Computed values

* Mn2 O8 Sn3(100) surface (#12), 10.0 Å thick film: HSE06 total magnetic moment per atom 0.77 μ_B/atom
* P1 Sb3 Sn2 Zn2 (#5): PBEsol enthalpy of formation -0.04 eV/atom
* Cu4 P2 Sc1 (#166): MACE-MPA-0 (machine-learned potential) C44 35.56 GPa, Voigt-Reuss-Hill Poisson ratio ν_VRH 0.405, polycrystalline longitudinal sound velocity 4.833 km/s, transverse elastic wave velocity in the polycrystal 1.931 km/s, Debye temperature from elastic constants 271.2 K
* Ag3 Cu7 (#166), manganese-on-copper substitution (site 1 of 4), 4.76% Mn doping: r²SCAN+rVV10 electronic DOS in a window of about ±0.4 eV centered on the Fermi energy 0.295 states/eV per atom, spin polarization near the Fermi level -4.48 %, net magnetic moment of the simulation cell (spin only) 4.302 Bohr magnetons, largest atomic spin magnetic moment 4.080 Bohr magnetons
* rock-salt AlN: HISS calculated largest spacing between adjacent energy levels near the Fermi level 6.957 eV, calculated gap between the highest occupied and lowest unoccupied levels 6.957 eV [measured: AlN (wurtzite, P63mc): band gap = 6.2 eV (298 K)]
* Sn2S3Te, P substituting for S (site 2 of 3) in a sheet, 1 in 18: HSE06 (remark: doubtful) work function φ 5.27 eV
* As1 Sb3 Zr5 (#193), bismuth-on-antimony substitution, site fraction 1/12: LDA electronic DOS in a window of about ±0.4 eV centered on the Fermi energy 0.575 states/eV per atom
* α-Nb2C(010) surface (#62), 4.6 Å thick film: r²SCAN+SOC work function φ 3.54 eV
* La2Ag2Sn3 (P21/m), neutral La vacancy (12-fold site), 28-atom cell: r2SCAN electronic DOS in a window of about ±0.4 eV centered on the Fermi energy 0.354 states/eV per atom
* Y4CS3 (I4/mmm): r²SCAN+D3(BJ) electronic DOS in a window of about ±0.2 eV centered on the Fermi energy 0.288 states/eV per atom
* C1 La1 O1(010) surface (#12), 5.9 Å thick film: HSE06+D3(BJ) calculated minimum direct band gap 4.201 eV
* Ba3SrCa2O6 (P-62m): HSEsol calculated VBM–CBM gap 4.02 eV
* La2 Mg1 Sn2 Zn1 (#71): PBEsol (remark: doubtful: it relaxed to a cell whose proportions differ from the given one's by over 8%) electronic DOS in a window of about ±0.4 eV centered on the Fermi energy 0.545 states/eV per atom, Hill shear modulus 34.67 GPa, Young's modulus E in the Hill approximation 86.67 GPa, ΔE_mix vs. I4/mmm MgLaSn and I4/mmm ZnLaSn -0.167 meV/atom, Voigt-Reuss-Hill Poisson ratio ν_VRH 0.250, polycrystalline longitudinal sound velocity 4.059 km/s
* Ga3 In1 P1 Sb3 (#1): PET-OMAD-S (machine-learned potential) Hill shear modulus 24.54 GPa, Young's modulus E in the Hill approximation 63.37 GPa, Voigt-Reuss-Hill Poisson ratio ν_VRH 0.291, estimated Vickers hardness (empirical correlation) 3.705 GPa, polycrystalline longitudinal sound velocity 3.924 km/s, transverse elastic wave velocity in the polycrystal 2.129 km/s
* L10 CoNi(110) surface, 6.9 Å thick film: TM total magnetic moment per atom 1.25 μ_B/atom
* In1 Ir8 (#139), nickel-on-iridium substitution (next to 2 In and 10 Ir), site fraction 1/24: MACE-MPA-0 (machine-learned potential) substitution energy E_sub -0.13 eV
* Ge3 Pb1 Se4 (#6): rVV10 enthalpy of formation -0.26 eV/atom
* As1 Sc1 Y1(101) surface (#129), 14.4 Å thick film: r²SCAN+SOC (remark: doubtful: it includes the strain energy of another functional's geometry) γ_surf 1.64 J/m²
* Ag1 Br4 H2 Rb1(010) surface (#23), 12.1 Å thick film: TASK calculated VBM–CBM gap 4.93 eV
* Gd2 O4 Sr1 (#227), potassium-on-strontium substitution, site fraction 1/4: PBEsol net magnetic moment of the simulation cell (spin only) 55 Bohr magnetons, largest atomic spin magnetic moment 6.812 Bohr magnetons
* Co3 Fe5 Pt8 (#6): PBEsol electronic DOS in a window of about ±0.4 eV centered on the Fermi energy 0.879 states/eV per atom, spin polarization near the Fermi level -43.22 %, largest atomic spin magnetic moment 3.015 Bohr magnetons
* Al2 Ga5 Sb7 (#8), zinc-on-gallium substitution (site 2 of 5), site fraction 1/15: r2SCAN calculated largest spacing between adjacent energy levels near the Fermi level 0.399 eV, calculated gap between the highest occupied and lowest unoccupied levels 0.000 eV
* Co1 Fe6, (11-20) slab, approx. thickness: 10 Å, orientation: {321} (parent cubic basis): r2SCAN total magnetic moment per atom 2.63 μ_B/atom
* Cd2 Mg1 S3(100) surface (#36), 18.4 Å thick film: HSEsol+SOC calculated VBM–CBM gap 2.97 eV